DFT (r2SCAN) gives Magnéli phase V5O9 [P-1] a largest atomic moment of 1.29 μB, a magnetisation of 0.58 T, a size of the spin polarisation at Fermi level of 100 % and a lead of parallel spins over the best other order of 18 meV per magnetic atom.
DFT (r2SCAN) predicts that HfMnIr2 [Fm-3m, no. 225] has a largest atomic moment of 4.09 μB, a magnetisation of 0.92 T, a size of the spin polarisation at Fermi level of 78 % and a lead of parallel spins over the best other order of 74 meV per magnetic atom.
DFT (r2SCAN) predicts that BaPb7Zr7TcO24 [R3, no. 146] (remark: the magnetic order is undecided) has a largest atomic moment of 1.68 μB.
DFT (r2SCAN) predicts that Ga15MoN16 [Cm, no. 8] (remark: the magnetic order is undecided) has a largest atomic moment of 0.59 μB and a magnetisation of 0.00 T.
DFT (r2SCAN) gives Ca3InO [Pm-3m, no. 221] (remark: the magnetic order is undecided) a largest atomic moment of 0.11 μB, a magnetisation of 0.03 T and a size of the spin polarisation at Fermi level of 9 %.
r²SCAN+U predicts that Ca7BeMn8Te8O48 [P1, no. 1] (remark: the magnetic order is undecided) has a largest atomic moment of 2.62 μB.
DFT (r2SCAN) predicts that LaFe2Al3 [P6/mmm, no. 191] (remark: the magnetic order is undecided) has a largest atomic moment of 2.70 μB, a magnetisation of 0.60 T and a size of the spin polarisation at Fermi level of 50 %.
DFT (r2SCAN) predicts that Sr2Fe3CuAs4 [P42/mcm] (remark: the magnetic order is undecided) has a largest atomic moment of 2.99 μB, a magnetisation of 0.00 T, a size of the spin polarisation at Fermi level of 0.00 % and a lead of parallel spins over the best other order of -222 meV per magnetic atom.
DFT (r2SCAN) predicts that Ba3Nb32VO56 [P1] (remark: the magnetic order is undecided) has a largest atomic moment of 1.30 μB.
r²SCAN+U+rVV10 predicts that NaBi2FeO6 [R3, no. 146] has a largest atomic moment of 3.96 μB, a magnetisation of 0.00 T and a lead of parallel spins over the best other order of -3 meV per magnetic atom.
DFT (r2SCAN) gives Ag14Hg6TcSi7O28 [C2, no. 5] (remark: the magnetic order is undecided) a largest atomic moment of 2.09 μB, a magnetisation of 0.06 T, a size of the spin polarisation at Fermi level of 5 % and a lead of parallel spins over the best other order of -1 meV per magnetic atom.
r²SCAN+rVV10 predicts that Gd4InAl3Ta2O16 [P21, no. 4] (remark: the magnetic order is undecided) has a largest atomic moment of 6.86 μB, a magnetisation of 0.00 T and a lead of parallel spins over the best other order of -2 meV per magnetic atom.
r²SCAN+U+rVV10 predicts that Tl2Cu7Sn2O12 [C2/m, no. 12] has a largest atomic moment of 0.72 μB, a magnetisation of 0.00 T and a lead of parallel spins over the best other order of -1.8 meV per magnetic atom.
DFT (r2SCAN) gives manganese monosilicide [Pnma, no. 62] a largest atomic moment of 2.61 μB, a magnetisation of 0.00 T and a size of the spin polarisation at Fermi level of 0.00 %. Measurements on MnSi (B20, P213) find an ordered moment of 0.4 μB (for Mn, approximate, low-temperature helical phase). Measurements on MnSi (P213) find a saturation magnetisation of 0.188 T (field-induced saturation, low temperature).
r²SCAN+U+rVV10 predicts that CoSi2O5 [C2/m, no. 12] (remark: the magnetic order is undecided) has a largest atomic moment of 2.51 μB, a magnetisation of 0.00 T and a lead of parallel spins over the best other order of 0.0 meV per magnetic atom.
DFT (r2SCAN) predicts that Ga4Nb3O14 [P-1, no. 2] (remark: the magnetic order is undecided) has a largest atomic moment of 0.72 μB, a magnetisation of 0.05 T and a lead of parallel spins over the best other order of 0.0 meV per magnetic atom.
DFT (r2SCAN) gives columbite nickel niobate (remark: the magnetic order is undecided) a largest atomic moment of 1.64 μB, a magnetisation of 0.23 T and a lead of parallel spins over the best other order of 0.0 meV per magnetic atom.
DFT (r2SCAN) predicts that Nb2Fe3Co9P7 [P-6, no. 174] has a largest atomic moment of 2.26 μB, a magnetisation of 0.51 T, a size of the spin polarisation at Fermi level of 76 % and a lead of parallel spins over the best other order of 49 meV per magnetic atom.
DFT (r2SCAN) gives FeGa7N8 [P3m1, no. 156] a largest atomic moment of 3.60 μB, a magnetisation of 0.00 T and a lead of parallel spins over the best other order of -32.3 meV per magnetic atom.
DFT (r2SCAN) gives GeV2O4(OH)2 [Pnma, no. 62] a largest atomic moment of 1.41 μB, a magnetisation of 0.00 T and a lead of parallel spins over the best other order of -41 meV per magnetic atom.
DFT (r2SCAN) predicts that UBC [P212121] has a largest atomic moment of 1.70 μB, a magnetisation of 0.00 T and a size of the spin polarisation at Fermi level of 0.00 %.
DFT (r2SCAN) predicts that La5Nd2O10 [P63/mmc, no. 194] (remark: 4f moments left out; the magnetic order is undecided) has a largest atomic moment of 0.25 μB and a magnetisation of 0.04 T.
DFT (r2SCAN) predicts that KMnW2O8 [P-1] has a largest atomic moment of 3.21 μB, a magnetisation of 0.00 T and a lead of parallel spins over the best other order of -11 meV per magnetic atom.
r²SCAN+U gives CaVO2 [I41/amd, no. 141] a largest atomic moment of 2.21 μB, a magnetisation of 0.00 T and a lead of parallel spins over the best other order of -109 meV per magnetic atom.
DFT (r2SCAN) predicts that Fe2Sb [P-3m1, no. 164] (remark: the magnetic order is undecided) has a largest atomic moment of 2.88 μB, a magnetisation of 1.35 T, a size of the spin polarisation at Fermi level of 14 % and a lead of parallel spins over the best other order of 2 meV per magnetic atom.
hybrid DFT (HSE06) gives Ca2MoO4 [Pbam, no. 55] (remark: the magnetic order is undecided) a largest atomic moment of 1.08 μB, a magnetisation of 0.26 T and a lead of parallel spins over the best other order of 1 meV per magnetic atom.
DFT (r2SCAN) gives Ba3Nb2VO9 [P-3m1, no. 164] a largest atomic moment of 1.86 μB, a magnetisation of 0.00 T and a lead of parallel spins over the best other order of -96 meV per magnetic atom.
r²SCAN+rVV10 predicts that Sc3RuBr4 [P21/m, no. 11] has a largest atomic moment of 0.25 μB, a magnetisation of 0.00 T and a lead of parallel spins over the best other order of -21 meV per magnetic atom.
r²SCAN+rVV10 gives MnSe [P63mc] a largest atomic moment of 4.24 μB, a magnetisation of 0.00 T and a lead of parallel spins over the best other order of -131 meV per magnetic atom.
r²SCAN+rVV10 predicts that Ba38LaMoBi16O16 [I4/mmm, no. 139] has a largest atomic moment of 2.20 μB, a magnetisation of 0.00 T and a lead of parallel spins over the best other order of -13 meV per magnetic atom.
DFT (r2SCAN) predicts that AgAl24O36 [P2/m, no. 10] has a largest atomic moment of 0.28 μB, a magnetisation of 0.00 T and a lead of parallel spins over the best other order of -21.6 meV per magnetic atom.
r²SCAN+U gives PdF2-type nickel fluoride [Pa-3, no. 205] a largest atomic moment of 1.76 μB, a magnetisation of 0.00 T and a lead of parallel spins over the best other order of -11 meV per magnetic atom. In experiments on NiF2 (rutile, P42/mnm), the ordered moment is 2 μB (for Ni).